Computed values

At the r2SCAN level, the Pb_B defect (site 3 of 5) in As3 B5 Ga1 P3 in P3m1, no. 156 (substituted fraction x = 1/15) shows a substitutional energy of 3.5 eV. At the PBE level, a Ge1 N4 Si2(010) slab in P2₁/m, no. 11 (thickness t = 5.9 Å) shows a conduction band minimum below the vacuum level of 4.5 eV. According to r2SCAN, a Rb1 S2 Y1(112̄0) slab in R3̄m, no. 166 (thickness t = 6.1 Å) has an E_vac − E_VBM of 4.3 eV. At the GFN1-xTB (tight binding) level, ordered Ge₀.₈Sn₀.₁Si₀.₁ in Cm, no. 8 shows an alloy formation enthalpy from the Imm2 parent compounds Ge₄Si and Ge₄Sn of -8.604 meV atom⁻¹. According to PBE, Cd2Sn3O8 in C2/m has a G_Hill of 34.96 GPa, an isotropic Young's modulus in the Voigt–Reuss–Hill (VRH) scheme of 94.20 GPa, a ν_VRH of 0.347, a speed of sound (longitudinal, polycrystalline) of 4.858 km/s and a vt (polycrystal) of 2.349 km/s. According to r2SCAN, the V_C⁰ defect in calcite calcium carbonate in R3̄c, no. 167 (simulation box of 40 atoms) has an average outward movement of the atoms coordinating the defect site of -0.143 Å and a maximum displacement of a host atom from its unrelaxed position of 0.403 Å. At the PBE level, a Cr1 S2 Ti1(101̄0) slab in P3̄m1, no. 164 (thickness t = 8.8 Å) shows an E_vac − EF of 4.4 eV. At the PBE level, a Hf1 N1 Zr1(100) slab in Pmn2₁, no. 31 (thickness t = 8.1 Å) (remark: doubtful: it includes the strain energy of another functional's geometry) shows a surface energy of 2.3 J/m^2.